Within r2SCAN+D3(BJ), Al$_6$Te$_2$Se$_3$S (P3m1) is found to have a theoretical direct gap E$_g$,dir of 1.990 eV.

Within r2SCAN meta-GGA, zinc tantalate (C2) ((001) in-plane biaxial strain of +2.4%, no out-of-plane cell relaxation) is found to have a theoretical direct gap E$_g$,dir of 4.397 eV. Measurements on unstrained ZnTa2O6 (Pbcn) find a band gap of 4.36 eV.

Within DFT-LDA, GaBN2 (P-6m2) (at 3 GPa) is found to have a theoretical direct gap E$_g$,dir of 1.398 eV.

C$_{11}$H$_{15}$AgCl$_2$N$_2$O$_2$ (P1) was studied in GW (G₀W₀@r2SCAN), where its theoretical direct gap E$_g$,dir equals 2.781 eV.